{"compound": "PbMgCs2SeS3", "space_group": "Cm, No. 8", "method": "PBEsol", "longitudinal speed of sound in a polycrystal [km/s]": 2.842, "transverse speed of sound in a polycrystal [km/s]": 1.580, "elastic Debye temperature [K]": 168.4}
{"compound": "ordered Ba0.5Sr0.5IBr", "space_group": "Pmn21, No. 31", "method": "PBEsol", "longitudinal speed of sound in a polycrystal [km/s]": 3.050, "transverse speed of sound in a polycrystal [km/s]": 1.612, "elastic Debye temperature [K]": 165.7}
{"compound": "ordered Cs0.5Rb0.5K0.25Na0.75S", "space_group": "Fmm2, No. 42", "method": "PBEsol", "longitudinal speed of sound in a polycrystal [km/s]": 3.327, "transverse speed of sound in a polycrystal [km/s]": 1.786, "elastic Debye temperature [K]": 191.6}
{"compound": "AlRhTiMg", "space_group": "F-43m, No. 216", "method": "PET-OMat-S+D3(BJ) (machine-learned potential)", "longitudinal speed of sound in a polycrystal [km/s]": 6.375, "transverse speed of sound in a polycrystal [km/s]": 3.479, "elastic Debye temperature [K]": 471.1}
{"compound": "NiBa2SeO6", "space_group": "Fm-3m, No. 225", "method": "PET-OMat-S (machine-learned potential)", "remark": "not the ground state", "longitudinal speed of sound in a polycrystal [km/s]": 5.773, "transverse speed of sound in a polycrystal [km/s]": 3.242, "elastic Debye temperature [K]": 455.8}
{"compound": "RhAsTe", "space_group": "P213, No. 198", "method": "PET-OMAD-S (machine-learned potential)", "longitudinal speed of sound in a polycrystal [km/s]": 4.931, "transverse speed of sound in a polycrystal [km/s]": 2.759, "elastic Debye temperature [K]": 339.5}
{"compound": "Cd3SnSe4", "space_group": "Pm-3m", "method": "r2SCAN", "longitudinal speed of sound in a polycrystal [km/s]": 4.017, "transverse speed of sound in a polycrystal [km/s]": 2.168, "elastic Debye temperature [K]": 250.2}
{"compound": "Na3K3Sb2AsH3", "space_group": "R3, No. 146", "method": "PBEsol", "longitudinal speed of sound in a polycrystal [km/s]": 3.082, "transverse speed of sound in a polycrystal [km/s]": 1.639, "elastic Debye temperature [K]": 182.5}
{"compound": "PtNbTa", "space_group": "Fmmm, No. 69", "method": "PBEsol", "longitudinal speed of sound in a polycrystal [km/s]": 5.000, "transverse speed of sound in a polycrystal [km/s]": 2.589, "elastic Debye temperature [K]": 333.5}
{"compound": "B2 CuSc", "space_group": "Pm-3m, No. 221", "method": "PET-OMAD-S (machine-learned potential)", "longitudinal speed of sound in a polycrystal [km/s]": 5.152, "transverse speed of sound in a polycrystal [km/s]": 2.734, "elastic Debye temperature [K]": 357.1}
{"compound": "BaSrCdSb2", "space_group": "Cm", "method": "PBEsol", "longitudinal speed of sound in a polycrystal [km/s]": 3.227, "transverse speed of sound in a polycrystal [km/s]": 1.819, "elastic Debye temperature [K]": 184.8}
{"compound": "ordered Pt5Si0.5Ge0.5", "space_group": "P-1, No. 2", "method": "PBEsol", "remark": "doubtful: it relaxed to a cell whose proportions differ from the given one's by over 8%", "longitudinal speed of sound in a polycrystal [km/s]": 3.938, "transverse speed of sound in a polycrystal [km/s]": 1.475, "elastic Debye temperature [K]": 202.1}